Computed values

formula	symmetry	functional	result
Zn2ZrO4	Imma	r2SCAN meta-GGA	E_f -2.43 eV per atom
Mg2Pb3S3Se2	R-3m	optB88-vdW	calculated energy band gap 0.62 eV